DFT results

Task: estimate the TASK result for a nanosheet of As2O3.
Answer: ionization energy 6.31 eV

Q: What does HSE12s+SOC give for RhNb(101) in P4/mmm (4.6 Å thick film) (remark: doubtful: it includes the strain energy of another functional's geometry)?
A: The surface energy is 2.33 J/m2.